First-principles data

- aqueous [Cr(H3SiO4)2(H2O)4]⁺, octahedral, quartet, ligand bound by 2 O, protonated at O ×6; ligand, in any protonation state: silicate: B3LYP-D4/C-PCM with no outer waters shortest bond length from Cr to the ligand's O 1.891 Å, longest bond length from Cr to the ligand's O 1.897 Å, shortest bond length from Cr to water 2.032 Å, longest bond length from Cr to water 2.086 Å